DFT results

| crystal | case | functional | remark | ¹¹⁵In quadrupole coupling C_Q (eQV_zz/h) [MHz] |
|---|---|---|---|---|
| amorphous InGaZnO$_4$ (a-InGaZnO$_4$) | In atom (bonded to 6 O; 3.65 Å from the defect) at an O vacancy (charge +2; the missing O was bonded to 1 In, 1 Ga and 1 Zn; nearest metals Zn at 2.3 Å, In at 2.6 Å, Ga at 2.7 Å, Zn at 3.2 Å and In at 3.4 Å) | LAK on r2SCAN geometries | such values missed their lab check, which had only other elements; a learned potential made the glass | -127 |